First-principles data

Compound & Symmetry & System & Theory & Remark & Result \\
\hline
F-43m GaSb host with scandium incorporated at 3.12% of the gallium lattice positions (5.5×10²⁰ cm⁻³) & - & periodic dopant array, charge state q = 0, cell fixed to the undoped r2SCAN+rVV10 lattice, no SOC & LAK on r²SCAN geometries & not checked against measurements & ΔE$_{C}$ on doping, lowest sublevel of the split edge 0.016 eV; spectral weight carried by the lowest level arising from the conduction-band-edge splitting 81 %; conduction band edge shift ΔE$_{c}$ on doping (second-lowest split level) 0.314 eV; spectral weight of the first excited sublevel of the split conduction band minimum (CBM) 8 % \\
cubic boron nitride & - & native B interstitial ($\mathrm{B_{i}}$), charge 0, C2v symmetry, atom: the defect's B, with 1 N and 2 B as neighbours & DFT-r2SCAN & - & on-site IFC along the stiffest principal axis (rest of the lattice fixed) 78.8 eV/Å²; on-site force constant along the intermediate principal axis (all other atoms fixed) 42.8 eV/Å²; on-site force constant along the softest direction (all other atoms fixed) 11.1 eV/Å² \\
relaxed Si$_{0.25}$Ge$_{0.75}$(001) capped with SiO$_{2}$ & - & O atom (bonded to 2 Si at 1.62 to 1.67 Å with an angle of 119°; 3.1 Å from the defect's centre; 0.4 Å into the amorphous SiO2 from the interface) at a Ge dangling bond (backed by two Si and one Ge) (charge 0; spin moment 1 μB; 1.4 Å into the Si0.25Ge0.75 from the interface) in a stack & PBEsol ΔSCF on HSE06 geometries & atoms' shifts narrowly missed their lab check; one small model of the interface; the alloy is an ordered stand-in & initial-state contribution to the O 1s core-level shift relative to the same atom without the defect -0.01 eV; O 1s ΔBE, final-state part (with defect minus without, same atom) -0.04 eV \\
reaction Hf(CH3)(Cp)* → Hf(Cp)* + CH3* on Si-terminated HfSi(210) (axes b < c < a) & - & - & rev-vdW-DF2 & this method puts whole depositions too far uphill & Δ$_{r}$E for separately adsorbed species 0.99 eV \\
α-cristobalite SiO2(101) with 2.4 OSiMe3 and 2.4 OH per nm² & - & reaction O-H* + AlMe3 → O-AlMe2* + CH4 (first ligand exchange), 1.63 nm² cell & transition-state theory on r²SCAN+rVV10 & this method missed its lab check on barriers & log10 of the reaction rate per free site (s⁻¹) from the gas phase at 1 Torr and 200 °C 3.9; log10 of the reaction rate per free site (s⁻¹) from the gas phase at 1 Torr and 300 °C 3.0; log10 of the reaction rate per free site (s⁻¹) from the gas phase at 1 Torr and 400 °C 2.4; log10 k for the surface reaction of the adsorbed reactant (k in s⁻¹, 100 °C) 6.0; log10 k for the surface reaction of the adsorbed reactant (k in s⁻¹, 200 °C) 7.2; log10 k for the surface reaction of the adsorbed reactant (k in s⁻¹, 300 °C) 7.9 \\
monoclinic gallium sesquioxide(0 1 0) surface & C2/m, No. 12 & β-gallia-type structure, axes b < c < a, β = 104°, 13.7 Å slab, relaxed in the 1×1 cell, a cut that shares one atomic plane's atoms between the two sides, with Ga and O outermost on both sides, for the O atom 0.21 Å below the outermost atom & DFT-r2SCAN & a lower structure may be missing; may depend on the slab's thickness; the clean faces are a reconstruction, which may need heat to form & outward displacement from the ideal bulk position -0.06 Å; lateral atomic relaxation from the bulk-truncated position 2.14 Å; q$_{Bader}$ -1.21 e; minimum O-Ga distance 1.785 Å \\
amorphous gallium zinc oxide with an atomic Ga:Zn ratio of 1:5 & - & Zn atom (neighbours O at 1.89 and 1.95 Å; nearest metal Zn at 2.65 Å; 2.07 Å from the defect) with the most spin in its sphere at an O vacancy holding one H (charge 0; as H on metal; the missing O was bonded to 4 Zn; nearest metals Zn at 1.9 Å, Zn at 2.0 Å, Zn at 2.1 Å, Zn at 2.4 Å and Zn at 3.6 Å) & LAK on r²SCAN geometries & not checked against measurements; a learned potential made the glass; the isotropic part lacks core polarization; this form is never the stable one in HSE06 & isotropic HFCC of ⁶⁷Zn 435 MHz; principal ⁶⁷Zn HFCC (smallest in magnitude) 423 MHz; ⁶⁷Zn hyperfine principal value (intermediate in magnitude) 427 MHz; ⁶⁷Zn hyperfine tensor eigenvalue of greatest magnitude 457 MHz \\
NiCl$_{2}$(ad) + Al(N(CH$_{3}$)$_{2}$)3(ad) → NiCl(ad) + Al(N(CH$_{3}$)$_{2}$)3Cl(ad) on Ni$_{2}$Al$_{3}$(10$\bar{1}$1) (Al-terminated) & - & - & rev-vdW-DF2 & - & transition-state Ni–Cl bond length for the bond being broken 4.12 Å; Al-Cl bond length in the transition state (forming bond) 2.68 Å; modulus of the imaginary harmonic frequency of the transition structure on a rigid slab 42 cm⁻¹; transition-state net Bader charge of the adsorbate -3.60 e; E$_{ZPE}$(TS) − E$_{ZPE}$(IS) 0.04 eV \\
gas-phase reaction Ru(C2H5)Cp(CO)2 + Si(CH3)(OSiH3)3 → Ru(CH3)Cp(CO)2 + Si(OSiH3)3(CH2CH3) & - & second reactant: a molecular model of a methyl; surface modeled: a low-k organosilicate & transition-state theory with Eckart tunneling on ωB97M-V//ωB97X-D3(BJ) & not checked against measurements; part of the path wasn't followed, so the barrier may be higher; another path may be far faster & log10(k$_{∞}$/k$_{coll}$) at 100 °C -47.7; log10(k$_{∞}$/k$_{coll}$) at 200 °C -39.3; log10(k$_{∞}$/k$_{coll}$) at 300 °C -33.8; log10(k$_{∞}$/k$_{coll}$) at 400 °C -29.9 \\
zb-ZnS(110) with one H$_{2}$S per outermost Zn, 1/3 dissociated into SH + H & - & F atom (in F5W; bonded to W; F-W 1.86 Å; one of 4 alike) of the adsorbed product of the step S-H* + WF6 → S-WF5* + HF, adsorbate coverage of 0.82 per nm² & r²SCAN ΔSCF on r²SCAN+rVV10 geometries & its lab check passed, but had no case like this; the surface is metastable, as it has a lower form; the product may have lower forms; less sure, as electrons probably drifted into a level that the hole pulls down & F 1s binding energy (referenced to the vacuum level of the adsorbate-free surface, calibrated to one measured line) 689.99 eV \\
cubic InAl$_{3}$As$_{4}$ & P$\bar{4}$3m, No. 215 & In-site Nb ($\mathrm{Nb_{In}}$), alloy with ordered site occupancies, growth conditions best suited to forming the defect, μ_Nb − μ_Nb(elemental) = -0.8 eV, μ_In − μ_In(elemental) = 0 eV & r²SCAN with HSE06 band edges & not checked against measurements & formation energy at the VBM for charge state +2 1.46 eV; formation energy at the VBM for charge state +1 1.72 eV; formation energy at the VBM for charge state 0 2.42 eV; formation energy at the VBM for charge state -1 4.58 eV; formation energy at the VBM for charge state -2 7.22 eV; ΔH$_{f}$ (E$_{F}$ = E$_{VBM}$ + E$_{g}$/2) 2.42 eV \\
amorphous Si$_{2}$N$_{2}$O with surface densities of 1.7 NH$_{2}$, 3.4 OH and 3.4 NH per nm² & - & surface N atom (bonded to 2 H and Si, and to Hf of the adsorbate; level with the adsorbate-free surface's top heavy atom; one of 2 alike) beside intact adsorbed HfBr4, adsorbate coverage of 0.85 per nm² & r²SCAN+rVV10 & one small patch, and a learned potential made the glass; the surface is metastable, as it has a lower form & N–H bond length 1.02 Å; N–Si bond length 1.77 Å; N(surface)-Hf(adsorbate) bond distance 2.47 Å \\
gas-phase dissociation Mo(CO)5(thf) → Mo(CO)4(thf) + CO & - & thf: tetrahydrofuran & r²SCAN-D4//ωB97X-D3(BJ) & not checked against measurements & bond dissociation energy at 0 K 1.58 eV \\
one Cd atom on free-standing monolayer 1H-WSe2 with two neighbouring empty Se columns & - & where it lands, in a periodic sheet of 77 atoms & r²SCAN+rVV10 & - & highest occupied level relative to vacuum on the atom side -5.01 eV; bottom empty electronic level, measured from the vacuum level on the side where the atom sits -4.34 eV \\
amorphous indium gallium zinc oxide with an atomic ratio of In:Ga:Zn = 1:3:2 & - & Zn atom (with a share of the trapped electrons; neighbours O at 1.94 and 1.97 Å; nearest metal Ga at 2.49 Å; 1.16 Å from the defect) at an O vacancy with one H 3.6 Å away (charge -1; as H on metal; the missing O was bonded to 1 Ga and 3 Zn; the metals nearest to the vacant site are Zn at 1.2 Å, Ga at 1.6 Å, Zn at 2.4 Å, Ga at 3.0 Å and Ga at 3.5 Å) & DFT-r2SCAN & such values missed their lab check; a learned potential made the glass; metals trap two of the electrons, and in HSE06 such forms are almost never as stable as charge +1 & QCC C_Q for Zn-67 42.4 MHz; asymmetry parameter η of the electric field gradient tensor 0.40 \\
the aqueous cleavage of the Y-O bond of Y(OH)2(H2O)-OY(OH)2(H2O) (a cluster model of Y2O3) by HF with H3O⁺ & - & 3 further explicit waters, etchant at 1 mol/L, its parts already together, an alternative to the lowest path found, a path on which the metal first binds the new group & r²SCAN-D4/SMD//B3LYP-D4 & this method missed its lab check; the metal has fewer neighbors than in many solids, so may react far more easily than its film; the metal may hold too few waters; ωB97M-V's barriers on metals are below measured ones; forms with a further bridge, which can be much lower, were left out & activation free energy at 25 °C (largest rise from the reactants or any earlier minimum) 36.9 kJ/mol \\
clean (110)-oriented InAs surface & - & reaction Si2H6(g) → SiH3* + SiH3* (dissociative adsorption; SiH3 goes to the In atom and SiH3 to the As atom) at two bonded surface atoms (bare In and bare As), 1.57 nm² slab cell & transition-state theory on r²SCAN+rVV10 & this method missed its lab check on barriers & log10 of the reaction rate per free site in s⁻¹ from the gas at 1 Torr and 400 °C -5.0; log10 of the reaction rate per free site in s⁻¹ from the gas at 1 Torr and 550 °C -3.7; log10 of the reaction rate per free site in s⁻¹ from the gas at 1 Torr and 700 °C -2.7; log10 k (s⁻¹) for barrier crossing from the adsorbed state, 400 °C 1.6; log10 k (s⁻¹) for barrier crossing from the adsorbed state, 550 °C 3.5; log10 k (s⁻¹) for barrier crossing from the adsorbed state, 700 °C 4.9 \\
chlorine-terminated Si$_{0.5}$Ge$_{0.5}$ (100) in the 2×1 reconstruction with singly capped dimer atoms & - & one impact of a neutral 25 eV Ne atom, 0° incidence (along the normal), aimed 0.1 Å from the top Si atom, passing an Cl 1.9 Å above the top at 0.64 Å and an Si at the top at 0.10 Å, slab temperature 0 K, depths from the uppermost host atom, positive into the slab & r²SCAN molecular dynamics & one trajectory, not a mean & distance from the projectile to the nearest atom at 29.4 fs 2.27 Å; distance from the projectile to the nearest atom at 38.6 fs 1.74 Å; distance from the projectile to the nearest atom at 64.1 fs 2.88 Å; distance from the projectile to the nearest atom at 87.1 fs 2.53 Å; distance from the projectile to the nearest atom at 99 fs 2.69 Å; distance from the projectile to the nearest atom at 122.6 fs 3.45 Å \\
out-diffusion of fluorine at the (111) face of molybdenum & - & 1.9 F/nm², most stable site at 2.15–4.3 Å depth → most stable site at depth ≤ 2.15 Å & RPBE + harmonic transition-state theory on rescaled rev-vdW-DF2 geometries and vibrations & not checked against measurements & decimal logarithm of the rate constant k in reciprocal seconds at 200 °C 9.5; decimal logarithm of the rate constant k in reciprocal seconds at 300 °C 10.1; decimal logarithm of the rate constant k in reciprocal seconds at 400 °C 10.6 \\
cubic carborundum & F$\bar{4}$3m, No. 216 & B on C's site at the C core of the 90° Shockley partial, Burgers vector 1/6⟨112⟩, line along ⟨110⟩, glide plane (111), core structure: glide set, with the double-period reconstruction, one defect per 12.3 Å of line & DFT-r2SCAN & this method missed its lab check in Si & binding energy to the dislocation (positive = attractive) for a mid-gap Fermi level, charge state 0 at the core and -1 in the bulk 1.56 eV; E$_{b}$ to the dislocation (q = +1, E$_{b}$ > 0 attractive) 2.59 eV; E$_{b}$ to the dislocation (q = 0, E$_{b}$ > 0 attractive) 2.00 eV; E$_{b}$ to the dislocation (q = -1, E$_{b}$ > 0 attractive) 1.42 eV \\
orthorhombic Ru$_{2}$Si & Pnma, No. 62 & free-standing 0.58 nm diameter [001] nanowire, 15 atoms per unit cell, composition Ru$_{10}$Si$_{5}$, T = 300 K, transport along the wire axis & RPBE on rescaled r²SCAN geometries & not checked against measurements; partly reconstructed from the ideal cut; functionals differ widely on its moments & ballistic conductance G$_{b}$ 1.02 G₀; ballistic conductance per unit area 0.294 ×10¹⁵ S/m²; bulk-normalized ballistic conductance per area 0.552; bulk-normalized conductivity (CRTA, same τ as bulk) 0.252; relative contribution of the majority spin channel to the total ballistic conductance 53 % \\
V_O defect in amorphous In-Ga-Zn oxide, In/Ga/Zn = 10/1/1 & - & 177-atom supercell, sample 7 & HISS + transition-state theory with r²SCAN prefactors & a learned potential made the glass; not checked against measurements; corrected for the glass's own relaxation & common logarithm of the defect's effective diffusion coefficient in cm² s⁻¹, 200 °C, E$_{F}$ = E$_{C}$, trapping at charge 0 included -15.7 \\
reaction Al(C2H5)3* → Al(C2H5)2* + C2H5* on Al-terminated γ-TiAl(110) precovered with 17.5 F per nm² & - & simulation cell of 1.37 nm² in the surface plane & r²SCAN+rVV10//rev-vdW-DF2 & the same calculation in rev-vdW-DF2 missed its lab check on clean surfaces' barriers; the layer has a lower arrangement that the search missed; the barrier may be too high, as the path starts above the reactants' lowest state; the surface itself rearranges; the search may have missed a lower arrangement of the layer; may include a further rebuilding of the surface; any barrier to entering the layer is left out; the slab's lower magnetic state isn't used & E$_{TS}$ − E(gas-phase reactant) -0.43 eV \\
the reaction CoCp(CO)2(g) + 2 Al(C2H5)3(g) → CoAl(s) + AlCp(g) + 4 C2H4(g) + 2 C2H6(g) + 2 CO(g) + H2(g) & - & - & ωB97M-V with measured sublimation enthalpies and rev-vdW-DF2's formation energy of the solid & this method missed its lab check & enthalpy of reaction at 298 K 1.33 eV \\
Ga on Al's site near the interface of Al2O3 on GaN(0001) & - & 1.1 Å into the amorphous Al2O3 from interface 2, the N face, (000-1), of GaN against Al2O3, at a site bonded to 1 N + 4 O, Fermi level at the VBM of GaN, against α-Ga and fcc Al & DFT-r2SCAN & one site in one model; not checked against measurements & formation energy for a defect charge of +1 3.23 eV; formation energy for a defect charge of 0 2.70 eV \\
reaction Co(Me-amd)2* → Co(CH3NC(CH3)NCH2)(Me-amd)* + H* on Co/Si-terminated CoSi(100) precovered with 2.6 N(CH3)2 per nm² & - & 1.56 nm² cell, Me-amd: N,N'-dimethylacetamidinate & rev-vdW-DF2 & - & transition-state C–H bond length for the bond being broken 1.55 Å; modulus of the imaginary harmonic frequency of the transition structure on a rigid slab 760 cm⁻¹; transition-state net Bader charge of the adsorbate -1.03 e; E$_{ZPE}$(TS) − E$_{ZPE}$(IS) -0.22 eV \\
the reaction (Cp)* + O* → cyclo[CCHCHCHCH]* + OH* on Rh(100) & - & - & harmonic transition-state theory on optB88-vdW//rev-vdW-DF2 & the same calculation in rev-vdW-DF2 missed its lab check on barriers & log10 of the forward rate constant in s⁻¹ at 200 °C, per site at unit coverages -0.7; log10 of the forward rate constant in s⁻¹ at 300 °C, per site at unit coverages 1.5; log10 of the forward rate constant in s⁻¹ at 400 °C, per site at unit coverages 3.1; log10 of the site-normalized backward rate constant in s⁻¹ at unit coverages, 300 °C 8.6 \\
shorted capacitor of tetragonal (P42/nmc) HfO2 (100) between O-ended IrO2(100) electrodes & - & 8 cation planes thick, clamped to the polar phase's lattice, pseudocubic indices, fourfold axis in the plane along the polar phase's long axis, rutile IrO2 strained to fit the film, abrupt single-domain model, at the wider of its two interfaces & r²SCAN+rVV10 & not checked against measurements; the electrode is strained by up to 5.1%; the film didn't stay uniform, so its phase and any polarization are only the starting ones; an electrode reconstructed; the film reconstructed here & areal number density of film O to electrode Ir contacts 7.6 per nm²; minimum distance between O in the film and Ir in the electrode 1.95 Å; mean separation of film O and electrode Ir atoms in contact across the interface 1.99 Å; areal number density of film Hf to electrode O contacts 10.2 per nm²; minimum distance between Hf in the film and O in the electrode 2.04 Å; mean separation of film Hf and electrode O atoms in contact across the interface 2.26 Å \\
inward diffusion of N at the Si-terminated MnP-type RhSi(011) surface & - & axes b < a < c, the most weakly bound atom of an adsorbed layer of 5.1 N atoms/nm² (4 per cell), with the others left on the surface, from its most stable site on the surface to that up to 2.15 Å deep & RPBE on rescaled rev-vdW-DF2 geometries & not checked against measurements; metastable, as a structure with another adatom moved lies lower; the saddle leads to a state with another adatom moved & overall energy barrier without zero-point correction 1.66 eV \\
SrTiO$_{3}$ (perovskite, 8 f.u. cell, 2 Na in place of Sr, 2 Nb in place of Ti) & - & one SQS supercell relaxed to zero stress, P1 symmetry & DD-PBE0 on r²SCAN+rVV10 geometries & not checked against measurements; functionals give different space groups & calculated E$_{gap}$ 3.49 eV \\
the reaction AlH(CH3)2* → AlH(CH3)* + CH3* on Al/Ir-terminated IrAl(110) precovered with 3.9 Al per nm² & - & 1.02 nm² cell & rev-vdW-DF2 & this method missed its lab check on clean surfaces' barriers; an adsorbed state may be short-lived; the saddle is mainly another motion than the bond's breaking & reverse activation energy relative to the separately adsorbed products 1.87 eV \\
amorphous indium zinc oxide with an atomic In:Zn ratio of 2:1 & - & O atom (bonded to 2 In and 2 Zn; 3.35 Å from the defect) at interstitial H (charge -1; as H on metal; nearest metals In at 1.8 Å, In at 2.0 Å, Zn at 2.9 Å, Zn at 3.1 Å and In at 3.4 Å) & DFT-r2SCAN & such values missed their lab check; a learned potential made the glass; usually not the lowest form at this charge & C_Q(¹⁷O) 1.86 MHz; asymmetry parameter η of the electric field gradient tensor 0.87 \\